{"compound": "Cs2AuO2I", "space_group": "No. 11", "method": "r²SCAN with spin-orbit coupling", "energy gap from the r2SCAN meta-GGA with spin-orbit interaction [eV]": 2.12}
{"compound": "Li2ZrS3", "space_group": "No. 15", "method": "r²SCAN with spin-orbit coupling", "energy gap from the r2SCAN meta-GGA with spin-orbit interaction [eV]": 1.48}
{"compound": "scheelite-type RbReO4", "method": "r²SCAN with spin-orbit coupling", "energy gap from the r2SCAN meta-GGA with spin-orbit interaction [eV]": 4.70}
{"compound": "Tl2HgO2", "space_group": "No. 12", "method": "r²SCAN with spin-orbit coupling", "energy gap from the r2SCAN meta-GGA with spin-orbit interaction [eV]": 1.32}